Q: What does MACE-MPA-0 (machine-learned potential) give for Ba2Lu2O5 [No. 123] ((001) biaxial strain, ε = +1.5%)?
A: The volume is 17.9 Å³ per atom.